Calculated properties

At the DFT-r2SCAN level, diffusive transport of aluminum along the Σ3[1-10](112) symmetric tilt GB in rhodium (fcc) (remark: this method missed its lab check) shows an E_m(Al_Rh–V_Rh) along [1-10] of 0.95 eV, an E_m(Al_Rh–V_Rh) along [11-1] of 1.05 eV, an E_m^[1-10] (Al interstitial/interstitialcy) of 1.18 eV and an E_m^[11-1] (Al interstitial/interstitialcy) of 1.79 eV.